Q: What does RPBE ΔSCF on r2SCAN+rVV10 geometries give for a C atom (in C3H9Si; bonded to 3 H and Si; one of 3 alike) of the adsorbed product of the step SiHMe3 → SiMe3* + H* on clean Co(0001) surface (1.19 nm⁻² coverage) (remark: not checked against measurements; the product may have lower forms)?
A: The core-level C 1s binding-energy shift (relative to C bonded to 3 H and Si in gaseous SiHMe3, after adding the adsorbate-free surface's work function) is -1.66 eV.

Q: What does PBEsol ΔSCF on r2SCAN+rVV10 geometries give for a C atom (bonded to 3 H and C) of intact adsorbed EtSH on bare In0.5Ga0.5As(110) (coverage 0.69 per nm²) (remark: not checked against measurements; the alloy is an ordered stand-in)?
A: The C 1s core-level shift vs. C bonded to 3 H and C in gaseous EtSH is -0.77 eV.